Compound  Symmetry  Case  Theory  Remark  Result
TeSeO4  Cc  Nb at the Te position  DD-RSH-CAM  -  charge-state transition level (0/1+) referenced to the VBM 3.16 eV; charge-state transition level (0/1+) under the CBM 2.08 eV; charge-state transition level (3-/0) referenced to the VBM 3.54 eV; charge-state transition level (3-/0) under the CBM 1.70 eV
wurtzite-stannite Cu2ZnGeS4  Pmn21  Pm on Cu's site  r2SCAN with HSE06 band edges  further charges may be stable; 4f levels left out  charge-state transition level (0/2+) referenced to the VBM 0.94 eV; charge-state transition level (0/2+) under the CBM 0.83 eV
ZnHg2Te3  Cc  Fe at the Zn position  r2SCAN+rVV10 with HSE06 band edges  -  charge-state transition level (0/1+) referenced to the VBM 0.26 eV; charge-state transition level (0/1+) under the CBM 0.40 eV
P2N6H10S  P21/c  N vacancy  DD-RSH-CAM  further charges may be stable  charge-state transition level (1-/1+) referenced to the VBM 3.87 eV; charge-state transition level (1-/1+) under the CBM 3.44 eV
tuite (tricalcium phosphate)  -  native O interstitial  HSE06 hybrid DFT  further charges may be stable  charge-state transition level (0/1+) referenced to the VBM 1.20 eV; charge-state transition level (0/1+) under the CBM 6.29 eV; charge-state transition level (2-/0) referenced to the VBM 3.17 eV; charge-state transition level (2-/0) under the CBM 4.32 eV
Dy2OS2  P21/c  O monovacancy  r2SCAN with HSE06 band edges  further charges may be stable; 4f levels left out  charge-state transition level (1+/2+) referenced to the VBM 1.76 eV; charge-state transition level (1+/2+) under the CBM 1.78 eV; charge-state transition level (0/1+) referenced to the VBM 2.62 eV; charge-state transition level (0/1+) under the CBM 0.93 eV
DyPS4  I41/acd  Ca on Dy's site, site 8a at 0 0.25 0.38  HSE06 hybrid DFT  further charges may be stable; 4f levels left out  charge-state transition level (1-/1+) referenced to the VBM 0.36 eV; charge-state transition level (1-/1+) under the CBM 2.84 eV
CsNa8B21O36  I-4  Gd on Na's site, site 8g at 0.17 0.21 0.26  DD-RSH-CAM  further charges may be stable; 4f levels left out  charge-state transition level (1+/2+) referenced to the VBM 7.27 eV; charge-state transition level (1+/2+) under the CBM 2.38 eV; charge-state transition level (0/1+) referenced to the VBM 8.14 eV; charge-state transition level (0/1+) under the CBM 1.51 eV
CaTa2O21P6  C2/m  Ta antisite on the Ca site  DD-RSH-CAM  further charges may be stable  charge-state transition level (2+/3+) referenced to the VBM 4.53 eV; charge-state transition level (2+/3+) under the CBM 2.90 eV; charge-state transition level (1+/2+) referenced to the VBM 6.01 eV; charge-state transition level (1+/2+) under the CBM 1.42 eV
BiPS4  Ibca  S vacancy, site 16f at 0.1 0.11 0.5  DD-RSH-CAM  further charges may be stable  charge-state transition level (0/2+) referenced to the VBM 1.43 eV; charge-state transition level (0/2+) under the CBM 1.09 eV
ScCuSb2S5  Cmc21  N at the S position, site at 0 0.21 0.8, multiplicity 4, Wyckoff letter a  HSE06 hybrid DFT  -  charge-state transition level (1-/0) referenced to the VBM 0.03 eV; charge-state transition level (1-/0) under the CBM 1.55 eV
ZnRb2H4  Pnma  native Zn interstitial  HSE06 hybrid DFT  -  charge-state transition level (1+/2+) referenced to the VBM 2.40 eV; charge-state transition level (1+/2+) under the CBM 2.79 eV; charge-state transition level (0/1+) referenced to the VBM 2.48 eV; charge-state transition level (0/1+) under the CBM 2.71 eV; charge-state transition level (1-/0) referenced to the VBM 4.68 eV; charge-state transition level (1-/0) under the CBM 0.51 eV